When Pb2WO5 (P4mm) is calculated with vdW-DF-cx, the density is 8.06 g/cm³.